Calculated properties

According to DFT-PBEsol, δ2-molybdenum mononitride (+1.5% shear strain between [0001] and [11-20]) has a density of states within about 0.2 eV of the Fermi level of 0.462 states/eV per atom, a mean Fermi velocity of 7.000 10⁵ m/s, an energy relative to the unstrained cell of 2.099 meV/atom and a shear stress of 4.517 GPa. At the DFT-PBE level, LiTaRu₂ [Fm3̄m] shows a density of 11.35 g/cm³, a mean distance to the nearest neighbour of 2.647 Å, a lattice constant a of 6.112 Å and a mean distance from the Ta site to its 8 nearest neighbours of 2.647 Å. According to DFT-PBE, MnO₂ (manganese dioxide) [I4₁/amd] (remark: not the ground state) has a formation energy of -1.61 eV per atom. Measurements on MnO2 (pyrolusite, β, P42/mnm) find a formation enthalpy of -520.03 kJ/mol. At the DFT-PBE level, Ag₂PbGeSe₄ [I4̄] (+2% uniaxial strain along [110], other dimensions held) (remark: doubtful) shows a hole mass (harmonic mean over directions) of 0.602 m_e. At the DFT (LDA) level, Hf₃MoN₄ [Pmn2₁] (+0.8% uniaxial strain along [001]) shows a longest distance from Mo to its first shell of neighbours of 2.264 Å and a mean transverse strain of -0.169 %. At the r2SCAN+rVV10 level, V₂SiN₂S₂ [P6̄m2] (-2.4% biaxial strain in the (0001) plane) shows a volume of 11.0 Å³ per atom. According to PET-OMAD-S (machine-learned potential), ordered In₀.₈Ga₀.₂Sb [I4̄m2] has a shear modulus (Hill average) of 19.90 GPa, a Young's modulus (Hill average) of 51.54 GPa, an elastic constant C11 of 71.58 GPa, an elastic constant C12 of 17.04 GPa, an elastic constant C13 of 34.93 GPa and an elastic constant C33 of 60.26 GPa. According to DFT-PBE, Re2Al [I4/mmm] has a volume of 14.4 Å³ per atom.